crystal & space group & system & expt. & functional & remark & magnetic moment [μB per atom] \\
\hline
Fe$_2$CoCu & No. 47 & - & - & GGA-PBE & - & 1.58 \\
CoAl & R-3m & (10-10) surface, 5.4 Å film & - & revPBE & - & 0.42 \\
Ni & Fm-3m & (111) surface, 5.9 Å film & - & GGA-PBE & - & 0.71 \\
TaTiO$_4$(0 1 0) surface & No. 65 & 10.2 Å film & - & GGA-PBE & - & 0.13 \\
WReS2Te2 & Pm & - & - & GGA-PBE & - & 0.00 \\
Mn2V2O7 & C2/m & - & - & r²SCAN & - & 0.91 \\
MnFeCoNi & No. 25 & - & MnFeCoNi (fcc, Fm-3m): saturation moment per atom 0.19 μB (as-cast, not at 0 K) & LDA & - & 0.95 \\
MnBi$_2$Se$_2$Te$_2$ & No. 160 & two-dimensional crystal, 1 layer & - & rev-vdW-DF2 & - & 0.71 \\
NiSnBr$_6$ & No. 146 & two-dimensional crystal, 2 layers & - & rev-vdW-DF2 & - & 0.25 \\
BaFe$_2$OS$_2$(1 0 0) surface & No. 59 & 5.8 Å film & - & GGA-PBEsol & - & 1.11 \\
Cu$_2$SeO$_5$ & No. 12 & - & - & revPBE+D3(BJ) & - & 0.00 \\
VSnS$_4$ & No. 10 & two-dimensional crystal, 1 layer & - & PBE+D3(BJ) & - & 0.13 \\
SrCo2As2 & I4/mmm & (101) surface, 7.4 Å film & - & r²SCAN & - & 0.06 \\
MnTe & - & (110) slab, about 10 Å thick, with Zn for the outermost Mn & - & GGA-PBEsol & - & 1.25 \\
NiAs-type CrTe(11$\bar{2}$0) surface & No. 194 & 8.1 Å film & - & GGA-PBEsol & - & 1.89 \\
CuZnO$_2$ & - & (110) slab, about 8 Å thick ({110} on the underlying tetragonal axes), with Ge for the outermost Cu & - & optB88-vdW & doubtful: the run may have ended in a false, metastable or unconverged electronic or spin state & 0.00 \\